DFT results

## ε-Cu3Sn (Pmmn, orthorhombic), (001) surface, 14.3 Å thick film
HSEsol results
calculated bandgap: 0.0 eV
expt.: bulk Cu3Sn (phase not stated): band gap = 0 eV (a metal, no gap)

## Zn2SiO4 (I-42d), Ru substituting for Zn, 1 in 16
HSE results
substitution energy: 4.2 eV

## intermetallic CaYAu2Ga4 (Amm2, orthorhombic)
BEEF-vdW results
density of electronic states g(E) within roughly 0.4 eV on either side of the Fermi level: 0.303 states/eV per atom

## ordered Ga0.125Al0.875P0.375As0.625 (Pm, monoclinic), neutral V_Al (site 7 of 7), pure-element reservoirs, 32-atom supercell
MACE-MPA-0+D3(BJ) (machine-learned potential) results
defect formation enthalpy ΔHf: 3.7 eV

## intermetallic MgIr3 (I4/mmm, tetragonal), neutral V_Mg, simulation box of 32 atoms
r²SCAN results
density of electronic states g(E) within roughly 0.4 eV on either side of the Fermi level: 0.703 states/eV per atom

## intermetallic CaMgYZn (P4mm, tetragonal), (110) surface, 5.0 Å thick film
GGA-PBEsol results
workfunction: 3.1 eV

## intermetallic Pd4Sn (Fdd2, orthorhombic)
r²SCAN results
density of electronic states g(E) within roughly 0.4 eV on either side of the Fermi level: 0.543 states/eV per atom

## intermetallic ScRhZn4 (F-43m, cubic), neutral Sc_Rh, simulation box of 24 atoms
r²SCAN results
remark: doubtful
M_tot per cell: 0.370 μB
largest on-site spin moment: 0.118 μB